Calculated properties

α-Al2O3 (0001) (hydroxylated, bridging OH: 15.3 nm⁻²), S atom (bonded to O of the surface; accepting 2 H bonds from O) of adsorbed atomic S, surface concentration Γ = 0.73 nm⁻² by r²SCAN on r²SCAN+rVV10 geometries (remark: less sure, as electrons probably drifted into a level that the hole pulls down) -> Bader charge on S in the core-hole state, including the charge of the hole 0.18 e, adsorbate Bader electron gain in the core-hole state (overstates charge transfer) 0.60
O(2×2)/Ru(0001) surface with hcp-site O at 1/4 ML coverage, S atom (bonded to H and C, and to Ru of the surface; donating an H bond to O) of intact adsorbed PhSH, surface concentration Γ = 0.99 nm⁻² by r²SCAN on r²SCAN+rVV10 geometries (remark: at best metastable, as a reacted form is lower) -> Bader charge on S in the ground state 0.07 e, Bader charge on S in the core-hole state, including the charge of the hole -0.12 e, adsorbate Bader electron gain in the core-hole state (overstates charge transfer) 0.63